First-principles data

Calculations on InAl2F9 in #150 with r2SCAN meta-GGA yield a density of 3.84 g/cm^3, an E_hull (compound itself excluded from the hull) of 28 meV atom⁻¹ and an E_coh per atom of 4.94 eV per atom.
Calculations on MgMo3Te4 in #2 with r2SCAN meta-GGA yield a density of 6.75 g/cm^3 and an E_coh per atom of 3.89 eV per atom.
Calculations on Th3SiS8 in #121 with r2SCAN+rVV10 yield a density of 5.68 g/cm^3, an E_hull (compound itself excluded from the hull) of 107 meV atom⁻¹ and an E_coh per atom of 5.87 eV per atom.
With r2SCAN meta-GGA, we obtain for Pd3Au3Zn2Al4 in #1 a density of 10.52 g/cm^3, an E_hull (compound itself excluded from the hull) of 47 meV atom⁻¹, an E_coh per atom of 3.88 eV per atom and a DOS at EF of 0.19 per eV per atom.
Calculations on NaIn3Se3 in Pnnm with r2SCAN+rVV10 yield a density of 5.37 g/cm^3, an E_hull (compound itself excluded from the hull) of 4 meV atom⁻¹ and an E_coh per atom of 3.21 eV per atom.
Calculations on Ni2PtGa in Cmcm with r2SCAN meta-GGA yield a density of 12.71 g/cm^3, an E_hull (compound itself excluded from the hull) of 20 meV atom⁻¹, an E_coh per atom of 4.83 eV per atom and a DOS at EF of 0.62 per eV per atom.
With r2SCAN+U, we obtain for V2O5 in #115 a density of 3.43 g/cm^3 and an E_hull (compound itself excluded from the hull) of 12 meV atom⁻¹. In the lab, V2O5 (α, Pmmn) shows a density of 3.4 g/cm³.
With r2SCAN+rVV10, we obtain for ThHf2Se6 in #162 a density of 7.02 g/cm^3, an E_hull (compound itself excluded from the hull) of 81 meV atom⁻¹ and an E_coh per atom of 5.62 eV per atom.
With r2SCAN meta-GGA, we obtain for K2CaCu2Ge2Se6 in #5 a density of 4.02 g/cm^3, an E_hull (compound itself excluded from the hull) of 24 meV atom⁻¹ and an E_coh per atom of 3.56 eV per atom.
With r2SCAN meta-GGA, we obtain for Ba16PbPt7O24 in #38 a density of 8.01 g/cm^3, an E_hull (compound itself excluded from the hull) of 13 meV atom⁻¹ and an E_coh per atom of 5.17 eV per atom.
With r2SCAN meta-GGA, we obtain for Fe3Co2Al3 in R3m a density of 6.58 g/cm^3, an E_hull (compound itself excluded from the hull) of 112 meV atom⁻¹, an E_coh per atom of 4.53 eV per atom and a DOS at EF of 0.31 per eV per atom.
Calculations on Ta2FeCoSiSb in Pmn21 with r2SCAN+rVV10 yield a density of 10.96 g/cm^3, an E_hull (compound itself excluded from the hull) of 69 meV atom⁻¹ and an E_coh per atom of 6.08 eV per atom.
With HSE06 hybrid DFT, we obtain for LaTh3CN3 in Pm-3m a density of 10.31 g/cm^3 and an E_hull (compound itself excluded from the hull) of 19 meV atom⁻¹.
Calculations on AlIr2O6 in #14 with r2SCAN meta-GGA yield a density of 9.32 g/cm^3, an E_hull (compound itself excluded from the hull) of 11 meV atom⁻¹, an E_coh per atom of 5.44 eV per atom and a DOS at EF of 0.33 per eV per atom.
With r2SCAN meta-GGA, we obtain for La7Sc8ThO24 in #2 a density of 6.06 g/cm^3, an E_hull (compound itself excluded from the hull) of 29 meV atom⁻¹, an E_coh per atom of 7.15 eV per atom and a DOS at EF of 0.22 per eV per atom.
With r2SCAN meta-GGA, we obtain for Ge2SiN4 in #148 a density of 4.66 g/cm^3, an E_hull (compound itself excluded from the hull) of -3 meV atom⁻¹ and an E_coh per atom of 5.02 eV per atom.